Calculated properties

## reduced-density amorphous InGaZnO4 (ρ = 5.24 g cm⁻³), O atom (bonded to 2 Ga and 1 Zn; 3.58 Å from the defect) at an O vacancy holding two H (charge +2; as one H on metal and a hydroxyl; the missing O was bonded to 2 Ga and 1 Zn; nearest metals Ga at 1.7 Å, Ga at 1.9 Å, In at 4.0 Å, Ga at 4.0 Å and Zn at 4.2 Å)
r²SCAN results
remark: not checked against measurements; a learned potential made the glass; without the cell's charged background, about 0.2 eV higher per unit of positive charge; with the core hole its sign may differ
initial-state O 1s binding energy relative to the average for oxygen in the defect-free film: 0.23 eV
O 1s BE shift (initial state only, same atom, defective minus pristine): 0.20 eV